DFT results

According to vdW-DF2, a Ga_Si center (site 5 of 5) in Ge5Si5C2 (P1) (1/10 substitution) has an electronic density of states near the Fermi level (within about 0.4 eV) of 0.127 states/eV per atom.